DFT results

1. intermetallic Ca2Pd6Sn(0001) (P-3m1, No. 164), film thickness 17.9 Å: HSE06 theoretical energy band gap 0.00 eV
2. K2In3 (I4/mmm): r2SCANh+SOC theoretical energy band gap 0.72 eV
3. cesium gold hydride (Cs2AuH5) (I4mm, No. 107), (100) surface plane, film thickness 15.5 Å: HSE06 theoretical energy band gap 2.30 eV
4. Pb2CdSe2Te(010) (Immm, No. 71), film thickness 12.1 Å: HSE06 theoretical energy band gap 0.78 eV